At the DFT-LDA level, Tl₃ClBr₂ (Immm) (remark: doubtful: it includes the strain energy of another functional's geometry) shows an energy of formation of -0.9 eV per atom.